DFT results

RbScCr2O8 [P-3m1] by HSE → calculated smallest direct gap 3.70 eV
AuCs$_{2}$Br [Fm$\bar{3}$m] by r²SCAN+rVV10 → average volume per atom 38 Å³/atom
BaLaZnRuO6 [P1] by r²SCAN → calculated bandgap 1.4 eV
Ta$_{2}$PdS$_{6}$ [C2/m] by r²SCAN+rVV10 → net spin moment 0.0 μB/atom